Calculated properties

Within r²SCAN+rVV10, Ge3Te2Se (P3m1) is found to have a bulk modulus of 39 GPa.

Nb₂NiS₆ (C2/m) was studied in r²SCAN+rVV10, where its bulk modulus equals 47 GPa.